DFT results

Task: estimate the DFT (r2SCAN) result for Bi4MgPd15 [P4/mmm].
Answer: plasma frequency ω_p 2.75 eV, r.m.s. Fermi speed 3.42 ×10⁵ m/s, figure of merit ρ_0λ 25.1 ×10⁻¹⁶ Ω m², lowest Drude plasma frequency 1.99 eV, largest principal plasma frequency 3.06 eV and product of bulk resistivity and mean free path (ρ_0λ) along the optimal axis 20.5 ×10⁻¹⁶ Ω m²